DFT results

Task: estimate the r2SCAN result for MgRhAuZn (Pmmm).
Answer: electronic DOS at the Fermi energy 0.23 per eV per atom

Task: estimate the r2SCAN result for CoSn3Y3 (C2/m).
Answer: electronic DOS at the Fermi energy 0.56 per eV per atom

Task: estimate the r2SCAN result for Ir2NiRh (C2/m).
Answer: electronic DOS at the Fermi energy 1.00 per eV per atom

Task: estimate the r2SCAN result for Ca3Ni6Sn5 (Immm).
Answer: electronic DOS at the Fermi energy 0.60 per eV per atom

Task: estimate the r2SCAN result for Co4Ge5 (P-4c2).
Answer: electronic DOS at the Fermi energy 0.065 per eV per atom

Task: estimate the r2SCAN result for In4La3Mg7 (C2/m).
Answer: electronic DOS at the Fermi energy 0.36 per eV per atom

Q: What does r2SCAN give for Au2BaZn2 (P4/nmm)?
A: The electronic DOS at the Fermi energy is 0.39 per eV per atom.

Q: What does r2SCAN give for Ca3MgSn12 (P4/mmm)?
A: The electronic DOS at the Fermi energy is 0.33 per eV per atom.

Task: estimate the r2SCAN result for Fe2Ni3Rh3 (Pmmm).
Answer: electronic DOS at the Fermi energy 0.65 per eV per atom

Task: estimate the r2SCAN result for Nb2W3Mo3 (Immm).
Answer: electronic DOS at the Fermi energy 0.42 per eV per atom

Q: What does r2SCAN give for NiPtV6 (Pm-3)?
A: The electronic DOS at the Fermi energy is 1.08 per eV per atom.

Task: estimate the r2SCAN result for AlIr2LaZr (I-4m2).
Answer: electronic DOS at the Fermi energy 0.73 per eV per atom